GaCo₃HfTa (space group P6̄m2) / PBEsol / electronic DOS in a window of about ±0.4 eV centered on the Fermi energy: 1.197 states/eV per atom
SnGe3 (space group R3m), neutral H interstitial, 28-atom cell / WC / electronic DOS in a window of about ±0.4 eV centered on the Fermi energy: 0.141 states/eV per atom
NiPd₂CoGe₄ (space group Pm) / PBE / electronic DOS in a window of about ±0.4 eV centered on the Fermi energy: 0.378 states/eV per atom
MoTaN₂ (space group P3̄m1), P-on-N substitution (site 2 of 2), doped with 4.17% phosphorus / r²SCAN / electronic DOS in a window of about ±0.4 eV centered on the Fermi energy: 0.393 states/eV per atom
Cd₆Ca₂SiGe (space group P4mm) / PBE / electronic DOS in a window of about ±0.4 eV centered on the Fermi energy: 0.388 states/eV per atom
GaNiFe₂N (space group P4/mmm) / LDA / electronic DOS in a window of about ±0.4 eV centered on the Fermi energy: 0.958 states/eV per atom / spin polarization near EF: -26.95 % / maximum local spin moment: 1.512 μB
NbTaSi₂C₄ (space group P3m1) / PBEsol / electronic DOS in a window of about ±0.4 eV centered on the Fermi energy: 0.369 states/eV per atom
InNbScC (space group P6₃mc), neutral Nb on the In site, 32 atoms per supercell / r²SCAN / electronic DOS in a window of about ±0.4 eV centered on the Fermi energy: 0.472 states/eV per atom